Crystal & Symmetry & Method & Volume [Å³/atom] \\
\hline
PtGeS & R3 & r²SCAN & 17.1 \\